Simulation summary

[B3LYP-D4/C-PCM with no outer waters] aqueous [Al(C₇H₅O₂)(H₂O)₅]²⁺ ion, octahedral, singlet, ligand bound by 1 carboxyl O; ligand, in any protonation state: benzoate: oxygen–hydrogen bond length for the most positive hydrogen = 0.972 Å, vibrational zero-point energy = 609.5 kJ/mol, aluminum coordination number (CN) = 6
[B3LYP-D4/C-PCM with no outer waters] [VO(C₂O₄)(OH)(H₂O)₂](aq), distorted octahedral, singlet, ligand bound by 2 carboxyl O; ligand, in any protonation state: oxalate: oxygen–hydrogen bond length for the most positive hydrogen = 0.973 Å, vibrational zero-point energy = 246.6 kJ/mol, vanadium coordination number (CN) = 6